{"formula": "bare Ru(0001) vs. methylated amorphous SiO2 standing in for SiOCH, σ(Si-CH3) = 2.8 nm⁻², σ(OH) = 1.4 nm⁻²", "case": "initial uptake of bis(ethylcyclopentadienyl)ruthenium after the inhibitor thiophene (100 Pa; a layer with a one-molecule gap in each cell wherever it stays), precursor partial pressure 10 Pa", "xc": "transition-state theory on r2SCAN+rVV10 (no better than guessing on published processes)", "remark": "this method missed its lab check on sticking probabilities; first steps on ideal surfaces, not a film's selectivity; one patch of a glass that a learned potential made; the slab may have a lower form; this approach missed its lab check on selectivity; uptake on Ru(0001) may be too high; uptake on SiOCH may be too high", "log10(R_Ru(0001)/R_SiOCH) for uptake at 250 °C": 18.6, "log10(R_Ru(0001)/R_SiOCH) for uptake at 350 °C": 15.3}